Calculated properties

GGA-PBEsol gives ordered GeSe0.25Te0.75 (#8) ((001) plane strained biaxially by -1.2%) (remark: doubtful: the gap is so narrow that the bands may be inverted) a harmonic average of the effective mass of holes over crystal directions of 0.063 m0.